{"compound": "Nb4NiGe", "space_group": "No. 97", "system": "(312) slab, no spin", "method": "r2SCAN", "surface formation energy [J m-2]": 2.5}
{"compound": "Sr3Ta2O8", "space_group": "No. 166", "method": "r2SCANh", "calculated bandgap energy [eV]": 5.7}